crystal	case	theory	remark	minimum segregation energy over all sites, relative to a substitutional site in bulk IrAl (negative if bound) [eV]
Mn substituting for Ir at the Σ3 (111)[1-10] symmetric tilt grain boundary in CsCl-type IrAl	one solute atom per 0.62 nm²	PBEsol	not checked against measurements	0.80